Ba2SnTiO6 (space group P4/mmm, No. 123) (+1% (110) biaxial strain) was studied in PBEsol (remark: doubtful), where its mean electron mass equals 0.65 electron masses.
Within r2SCAN, NaLiNb2O6 (space group R3) (-1.6% uniaxial strain along [0001]) is found to have a mean electron mass of 1.40 electron masses.
Within rSCAN, ordered ScAl0.5Ga0.5O3 (space group Cm, No. 8) (+2.4% (010) biaxial strain, out-of-plane dimension fixed) is found to have a mean electron mass of 0.56 electron masses.
Within r2SCAN, Ba2SrTi3O9 (space group Amm2, No. 38) is found to have a mean electron mass of 0.73 electron masses.
Within PBEsol, Lu3InN4 (space group I4/mmm, No. 139) is found to have a mean electron mass of 0.21 electron masses.
Within RPBE, Cu2CdSiSe4 (space group I-4) (-1.2% biaxial strain in the (001) plane) is found to have a mean electron mass of 0.10 electron masses.
Within WC, CsNaPb2Br6 (space group P4/mmm) is found to have a mean electron mass of 0.21 electron masses.
Within LDA, ScB5N6 (space group R32, No. 155) is found to have a mean electron mass of 0.67 electron masses.